First-principles data

NiVO₄ [C2/c] | DFT-r2SCAN | enthalpy of formation -1.9 eV/atom
rutile SnO2 [P42/mnm] | DFT-HSE06 | enthalpy of formation -1.7 eV/atom; vs measured: formation enthalpy = -580.7 kJ/mol (tetragonal, 298 K)
Sc₅N₄ [R-3m] | DFT-r2SCAN | enthalpy of formation -1.9 eV/atom
Dy₅Se₇ [C2/m] | DFT-r2SCAN | enthalpy of formation -2.2 eV/atom
Y₁₀Ta₄O₂₅ [Pm] | r2SCAN+rVV10 | enthalpy of formation -3.7 eV/atom
CrAsS₃ [P-1] | r2SCAN+rVV10 | enthalpy of formation -0.5 eV/atom
Cu₄Zn₃Ga₂ [R-3m] | DFT-r2SCAN | enthalpy of formation -0.1 eV/atom
Y₂SiI₂ [R-3m] | r2SCAN+D4 | enthalpy of formation -1.4 eV/atom
Zn₅In₂Te₈ [I-4m2] | r2SCAN+rVV10 | enthalpy of formation -0.5 eV/atom
NaYW₂O₈ [I-4] | DFT-r2SCAN | enthalpy of formation -2.7 eV/atom
niobium trisulphide-HP | r2SCAN+rVV10 | enthalpy of formation -1.0 eV/atom
BiWSbO₆ [C2], non-spin-polarized | DFT-r2SCAN | enthalpy of formation -1.8 eV/atom
Ca₄SiAs [P4/mmm] | r2SCAN+rVV10 | enthalpy of formation -0.8 eV/atom
Rb₃In₂As₂ [Immm] | r2SCAN+rVV10 | enthalpy of formation -0.5 eV/atom
Sc₂TiO₅ [Cmc2₁] | r2SCANh | enthalpy of formation -3.7 eV/atom
Sc₂AgSi₂ [P4/mbm] | r2SCAN+rVV10 | enthalpy of formation -0.7 eV/atom
theta-aluminum(III) oxide | DFT-HSE06 | enthalpy of formation -3.1 eV/atom; vs measured: Al2O3 (rhombohedral, R-3c): formation enthalpy = -1675.7 kJ/mol (298 K)
NdMg₅Sb₄ [P-3m1] | r2SCAN+rVV10 | enthalpy of formation -0.6 eV/atom
InRhO3 [Pnma] | DFT-r2SCAN | enthalpy of formation -1.3 eV/atom
Nb₃Al₂ [P4/mbm] | r2SCAN+rVV10 | enthalpy of formation -0.3 eV/atom
Y₂Cu₂Tl [Cmmm] | DFT-r2SCAN | enthalpy of formation -0.4 eV/atom
YCu₂Si₂ [I4/mmm] | DFT-r2SCAN | enthalpy of formation -0.6 eV/atom
strontium thioaluminate [Cccm] | DFT-r2SCAN | enthalpy of formation -1.7 eV/atom
TaVC₂ [R-3m] | DFT-r2SCAN | enthalpy of formation -0.6 eV/atom